Q: What does rev-vdW-DF2 give for W(NtBu)2(NMe2)2 adsorbed on bare Co(0001) (molecular adsorption, coverage 0.68 nm⁻²)?
A: The shortest N-Co bond length between adsorbate and surface is 2.05 Å.